Within r2SCAN+rVV10, interstitial Pd in rhombohedral Sb2Te3 (space group R-3m) is found to have a nearest-neighbor Pd-Te distance (charge state 0) of 2.84 Å.